First-principles data

monoclinic Ti4V2In3C3 (space group C2/c, No. 15) / r2SCAN / plasma frequency ωp 2.20 eV / rms Fermi velocity ⟨v_F²⟩^(1/2) 2.42 ×10⁵ m/s / ρ·λ 27.0 ×10⁻¹⁶ Ω m² / minimum unscreened plasma frequency 1.64 eV / largest principal value of ωp 2.47 eV / electrical resistivity times electron mean free path (ρ·λ) for transport along the best axis 22.0 ×10⁻¹⁶ Ω m²
tetragonal La2YPd2 (space group P4/mbm, No. 127) / r2SCAN / plasma frequency ωp 2.66 eV / rms Fermi velocity ⟨v_F²⟩^(1/2) 2.68 ×10⁵ m/s / ρ·λ 20.7 ×10⁻¹⁶ Ω m² / minimum unscreened plasma frequency 2.43 eV / largest principal value of ωp 3.05 eV / electrical resistivity times electron mean free path (ρ·λ) for transport along the best axis 16.5 ×10⁻¹⁶ Ω m²
rhombohedral Li8GdO6 (space group R-3, No. 148) / r2SCAN / plasma frequency ωp 1.14 eV / rms Fermi velocity ⟨v_F²⟩^(1/2) 0.91 ×10⁵ m/s / ρ·λ 38.4 ×10⁻¹⁶ Ω m² / minimum unscreened plasma frequency 1.06 eV / largest principal value of ωp 1.29 eV / electrical resistivity times electron mean free path (ρ·λ) for transport along the best axis 31.7 ×10⁻¹⁶ Ω m²
orthorhombic Fe2Ni3 (space group Fdd2, No. 43) / r2SCAN / plasma frequency ωp 5.36 eV / rms Fermi velocity ⟨v_F²⟩^(1/2) 4.59 ×10⁵ m/s / ρ·λ 12.4 ×10⁻¹⁶ Ω m² / minimum unscreened plasma frequency 5.07 eV / largest principal value of ωp 5.55 eV / electrical resistivity times electron mean free path (ρ·λ) for transport along the best axis 12.0 ×10⁻¹⁶ Ω m²
rhombohedral Zr2V3Al (space group R-3m, No. 166) / r2SCAN / plasma frequency ωp 1.73 eV / rms Fermi velocity ⟨v_F²⟩^(1/2) 1.45 ×10⁵ m/s / ρ·λ 25.8 ×10⁻¹⁶ Ω m² / minimum unscreened plasma frequency 1.62 eV / largest principal value of ωp 1.94 eV / electrical resistivity times electron mean free path (ρ·λ) for transport along the best axis 21.2 ×10⁻¹⁶ Ω m²
monoclinic Sr2Au2In (space group C2/c, No. 15) / r2SCAN / plasma frequency ωp 3.29 eV / rms Fermi velocity ⟨v_F²⟩^(1/2) 4.20 ×10⁵ m/s / ρ·λ 21.1 ×10⁻¹⁶ Ω m² / minimum unscreened plasma frequency 3.01 eV / largest principal value of ωp 3.75 eV / electrical resistivity times electron mean free path (ρ·λ) for transport along the best axis 17.3 ×10⁻¹⁶ Ω m²
hexagonal Ca3AgIn3Si2 (space group P-62m, No. 189) / r2SCAN / plasma frequency ωp 3.08 eV / rms Fermi velocity ⟨v_F²⟩^(1/2) 6.95 ×10⁵ m/s / ρ·λ 37.2 ×10⁻¹⁶ Ω m² / minimum unscreened plasma frequency 3.02 eV / largest principal value of ωp 3.20 eV / electrical resistivity times electron mean free path (ρ·λ) for transport along the best axis 31.7 ×10⁻¹⁶ Ω m²
tetragonal Ba2RhZnN (space group P4/mmm, No. 123) / r²SCAN+rVV10 / plasma frequency ωp 3.92 eV / rms Fermi velocity ⟨v_F²⟩^(1/2) 5.68 ×10⁵ m/s / ρ·λ 19.1 ×10⁻¹⁶ Ω m² / minimum unscreened plasma frequency 3.88 eV / largest principal value of ωp 4.01 eV / electrical resistivity times electron mean free path (ρ·λ) for transport along the best axis 17.7 ×10⁻¹⁶ Ω m²
trigonal LiYPt2Ga2 (space group P-3m1, No. 164) / r2SCAN / plasma frequency ωp 5.92 eV / rms Fermi velocity ⟨v_F²⟩^(1/2) 7.60 ×10⁵ m/s / ρ·λ 11.4 ×10⁻¹⁶ Ω m² / minimum unscreened plasma frequency 5.15 eV / largest principal value of ωp 6.27 eV / electrical resistivity times electron mean free path (ρ·λ) for transport along the best axis 10.5 ×10⁻¹⁶ Ω m²
ScAg5Zn2 (space group Amm2) / r2SCAN / plasma frequency ωp 4.03 eV / rms Fermi velocity ⟨v_F²⟩^(1/2) 4.00 ×10⁵ m/s / ρ·λ 13.1 ×10⁻¹⁶ Ω m² / minimum unscreened plasma frequency 3.97 eV / largest principal value of ωp 4.09 eV / electrical resistivity times electron mean free path (ρ·λ) for transport along the best axis 12.1 ×10⁻¹⁶ Ω m²
Hf2Fe3Pt (space group P63/mmc) / r2SCAN / plasma frequency ωp 2.03 eV / rms Fermi velocity ⟨v_F²⟩^(1/2) 2.69 ×10⁵ m/s / ρ·λ 36.3 ×10⁻¹⁶ Ω m² / minimum unscreened plasma frequency 1.90 eV / largest principal value of ωp 2.09 eV / electrical resistivity times electron mean free path (ρ·λ) for transport along the best axis 34.0 ×10⁻¹⁶ Ω m²
NbO2 (space group C2) / r2SCAN / plasma frequency ωp 1.97 eV / rms Fermi velocity ⟨v_F²⟩^(1/2) 4.04 ×10⁵ m/s / ρ·λ 51.4 ×10⁻¹⁶ Ω m² / minimum unscreened plasma frequency 0.66 eV / largest principal value of ωp 3.18 eV / electrical resistivity times electron mean free path (ρ·λ) for transport along the best axis 20.0 ×10⁻¹⁶ Ω m²
rhombohedral IrCu3 (space group R-3m, No. 166) / r2SCAN / plasma frequency ωp 6.61 eV / rms Fermi velocity ⟨v_F²⟩^(1/2) 6.45 ×10⁵ m/s / ρ·λ 8.56 ×10⁻¹⁶ Ω m² / minimum unscreened plasma frequency 5.64 eV / largest principal value of ωp 7.05 eV / electrical resistivity times electron mean free path (ρ·λ) for transport along the best axis 7.80 ×10⁻¹⁶ Ω m²
Sr2Au3In5 (space group Cmc21) / r2SCAN / plasma frequency ωp 3.72 eV / rms Fermi velocity ⟨v_F²⟩^(1/2) 5.80 ×10⁵ m/s / ρ·λ 22.1 ×10⁻¹⁶ Ω m² / minimum unscreened plasma frequency 2.61 eV / largest principal value of ωp 4.63 eV / electrical resistivity times electron mean free path (ρ·λ) for transport along the best axis 15.0 ×10⁻¹⁶ Ω m²
Cr4SnGeN2 (space group P-6m2) / r2SCAN / plasma frequency ωp 3.20 eV / rms Fermi velocity ⟨v_F²⟩^(1/2) 6.14 ×10⁵ m/s / ρ·λ 29.6 ×10⁻¹⁶ Ω m² / minimum unscreened plasma frequency 1.62 eV / largest principal value of ωp 3.75 eV / electrical resistivity times electron mean free path (ρ·λ) for transport along the best axis 21.5 ×10⁻¹⁶ Ω m²
La2PdCu4Ge3 (space group P-4m2) / r2SCAN / plasma frequency ωp 3.89 eV / rms Fermi velocity ⟨v_F²⟩^(1/2) 5.34 ×10⁵ m/s / ρ·λ 19.2 ×10⁻¹⁶ Ω m² / minimum unscreened plasma frequency 2.98 eV / largest principal value of ωp 4.27 eV / electrical resistivity times electron mean free path (ρ·λ) for transport along the best axis 16.5 ×10⁻¹⁶ Ω m²
tetragonal Ti2Pd3Cu (space group P4mm, No. 99) / r2SCAN / plasma frequency ωp 3.83 eV / rms Fermi velocity ⟨v_F²⟩^(1/2) 4.89 ×10⁵ m/s / ρ·λ 17.4 ×10⁻¹⁶ Ω m² / minimum unscreened plasma frequency 2.65 eV / largest principal value of ωp 4.30 eV / electrical resistivity times electron mean free path (ρ·λ) for transport along the best axis 13.7 ×10⁻¹⁶ Ω m²
Ra2ScReO6 (space group Fm-3m) / r2SCAN / plasma frequency ωp 1.66 eV / rms Fermi velocity ⟨v_F²⟩^(1/2) 1.92 ×10⁵ m/s / ρ·λ 35.1 ×10⁻¹⁶ Ω m²
hexagonal Y2Pt3Al (space group P63/mmc, No. 194) / r2SCAN / plasma frequency ωp 3.47 eV / rms Fermi velocity ⟨v_F²⟩^(1/2) 4.21 ×10⁵ m/s / ρ·λ 18.6 ×10⁻¹⁶ Ω m² / minimum unscreened plasma frequency 2.79 eV / largest principal value of ωp 4.52 eV / electrical resistivity times electron mean free path (ρ·λ) for transport along the best axis 11.5 ×10⁻¹⁶ Ω m²
rhombohedral Sc4Pd2Cu (space group R-3m, No. 166) / r2SCAN / plasma frequency ωp 3.40 eV / rms Fermi velocity ⟨v_F²⟩^(1/2) 3.49 ×10⁵ m/s / ρ·λ 15.7 ×10⁻¹⁶ Ω m² / minimum unscreened plasma frequency 3.39 eV / largest principal value of ωp 3.44 eV / electrical resistivity times electron mean free path (ρ·λ) for transport along the best axis 15.0 ×10⁻¹⁶ Ω m²
hexagonal Sc10PdAg3 (space group P63/mmc, No. 194) / r2SCAN / plasma frequency ωp 1.40 eV / rms Fermi velocity ⟨v_F²⟩^(1/2) 1.86 ×10⁵ m/s / ρ·λ 49.6 ×10⁻¹⁶ Ω m² / minimum unscreened plasma frequency 0.83 eV / largest principal value of ωp 2.12 eV / electrical resistivity times electron mean free path (ρ·λ) for transport along the best axis 22.3 ×10⁻¹⁶ Ω m²
cubic PtAsS (space group P213, No. 198) / r2SCAN / plasma frequency ωp 3.16 eV / rms Fermi velocity ⟨v_F²⟩^(1/2) 3.40 ×10⁵ m/s / ρ·λ 18.8 ×10⁻¹⁶ Ω m²
MnCoNiGe (space group F-43m) / r2SCAN / plasma frequency ωp 5.66 eV / rms Fermi velocity ⟨v_F²⟩^(1/2) 7.70 ×10⁵ m/s / ρ·λ 14.0 ×10⁻¹⁶ Ω m² / degree of spin polarization of the current 99 %
hexagonal La3RuBi (space group P63/mmc, No. 194) / r²SCAN+rVV10 / plasma frequency ωp 2.99 eV / rms Fermi velocity ⟨v_F²⟩^(1/2) 3.49 ×10⁵ m/s / ρ·λ 21.2 ×10⁻¹⁶ Ω m² / minimum unscreened plasma frequency 2.64 eV / largest principal value of ωp 3.58 eV / electrical resistivity times electron mean free path (ρ·λ) for transport along the best axis 15.7 ×10⁻¹⁶ Ω m²